* ScHf6N8 (Fm-3m): DFT (r2SCAN) calculated energy gap 0.00 eV
* (101) tetragonal SnGe<sub>2</sub>O<sub>6</sub> surface (P4<sub>2</sub>/mnm): DFT (r2SCAN) surface formation energy 0.96 J m-2
* orthorhombic InB<sub>3</sub>O<sub>6</sub> (Pca2<sub>1</sub>): DFT (r2SCAN) mass density 4.84 g/cm3, ΔE vs. competing phases 105 meV atom⁻¹, cohesive energy per atom 6.11 eV per atom
* monoclinic Ca<sub>5</sub>ZnO<sub>6</sub> (C2/m), element: Zn: r²SCAN, harmonic 1D u<sub>rms</sub>(Zn) at 298 K (r2SCAN) 0.151 Å
* tetragonal Ta<sub>2</sub>Nb<sub>3</sub>Mo<sub>2</sub> (I4mm): DFT (r2SCAN) bulk modulus B 207 GPa
* (111) tetragonal ditantalum silicide surface (I4/mcm): DFT (r2SCAN) electron work function 4.12 eV
* rhombohedral NaLuO<sub>2</sub> (R-3m): r²SCANh electronic contribution to the dielectric constant 3.29, lowest optical phonon frequency at Γ 137 cm⁻¹, ω<sub>max</sub>(Γ) with LO–TO splitting 566 cm⁻¹
* Sr5Ti5O13 (P-1), (1-10) surface: DFT (r2SCAN) surface formation energy 1.10 J m-2